{"formula": "Mg4Hg4SeSTe6", "sg": "Cm", "xc": "HISS", "remark": "doubtful: it includes the strain energy of another functional's geometry", "energy relative to the composition-weighted average of Mg2Hg2STe3 and Mg2Hg2SeTe3 in their P3m1 forms [meV atom⁻¹]": -0.072}